At the DFT (PBE) level, a 2D sheet of Cr2PbGeI2 (+0.5% biaxial strain in its plane) (remark: doubtful) shows a vacuum work function of 4.53 eV.